DFT results

| formula | symmetry | system | functional | remark | result |
|---|---|---|---|---|---|
| substitutional Al on the Si site at the Si-terminated CoSi2(111)/Ru(0001) coincidence interface | - | Γ = 1/0.86 atoms/nm², 7:13 interface supercell, twisted by 5.2°, Ru lattice strained 2% and 2% | r2SCAN | not checked against measurements; an idealized interface, with no sites tried inside the Ru; the conductor would break within itself first | free-surface segregation energy from a substitutional site in bulk CoSi2 (negative if bound) (solute on the Ru fracture surface) 1.42 eV |
| amorphous Al2O3 sandwiched between W(110) electrodes with 6.2 additional O atoms/nm² | - | O atom (bonded to 3 Al at 1.78 to 1.91 Å; 3.7 Å into the amorphous Al2O3 from the electrode's outer plane) in a stack | r2SCAN ΔSCF | atoms' shifts narrowly missed their lab check; one small model of the interface; the stack has a lower, rebuilt form; the oxide's binding energies are probably too high | O 1s BE (vs. E_F, calibrated to one measured line) 531.60 eV |
| InGaZnO4 (IGZO) | P2/m, no. 10 | oxygen-site sulfur, Ga and Zn ordered in rows, charge +1, spin 1/2, on the O site with 2 Ga and 2 Zn at a mean 2.03 Å, about Cs symmetry, nucleus: In with 6 O at 2.12 to 2.26 Å, 3.38 Å from the atom with the most spin | HSE06 | this charge is never the stable one; the isotropic part lacks core polarization | smallest-magnitude principal component of the indium-115 hyperfine interaction -23.9 MHz; intermediate-magnitude principal value of the ¹¹⁵In hyperfine tensor -24.2 MHz; ¹¹⁵In HFC tensor principal value of greatest magnitude -25.8 MHz |
| gas-phase dissociative ionization e⁻ + PHMe2 → PMe2 + H⁺ + 2 e⁻ | - | - | B2GP-PLYP-D3(BJ)//ωB97X-D3(BJ) | not checked against measurements | thermodynamic energy threshold E_thr at 0 K 16.86 eV |
| the reaction CH2N* → HCN* + H* on Si-terminated TiSi(210) (axes b < c < a) | - | - | optB88-vdW//rev-vdW-DF2 | not checked against measurements | energy change of the surface reaction, each species adsorbed on its own 0.59 eV |
| hydroxylated α-Al2O3(0001), with 15.3 bridging OH per nm², after adsorbing 2.9 HF per nm² | - | removal of one surface atom as AlF3(g), 1.37 nm² cell | rev-vdW-DF2//r2SCAN+rVV10 | not checked against measurements; a rebuilt layer, which a real surface needn't reach; an upper bound | removal energy at the easiest site found, with any ligands taken from the surface 7.01 eV |
| amorphous indium gallium zinc oxide with an atomic ratio of In:Ga:Zn = 2:1:1 | - | hydroxyl's O at interstitial H (charge -1; with two electrons trapped on metals) | HSE06 ΔSCF on r2SCAN geometries | a learned potential made the glass; without the cell's charged background, about 0.2 eV higher per unit of positive charge; most sites may ionize in a larger cell; some sites aren't minima in HSE06; most sites include a lasting rearrangement of the glass; most sites are probably less stable than at charge +1 | avg. ΔBE(O 1s) (3 sites bonded to 1 In + 1 Ga + 1 Zn, vs. mean O BE of the defect-free film) 2.02 eV; O 1s core-level binding energy shift relative to the O average in the defect-free film, averaged over the 3 sites bonded to 1 In and 2 Zn 0.81 eV |
| amorphous indium gallium zinc oxide with an atomic ratio of In:Ga:Zn = 3:1:2 | - | In atom (bonded to 5 O at 2.08 to 2.31 Å), non-defective cell, melt-quench realization 6 | r2SCAN with semicore states | such values missed their lab check, which had only other elements; a learned potential made the glass | ¹¹⁵In quadrupolar coupling constant C_Q 243 MHz |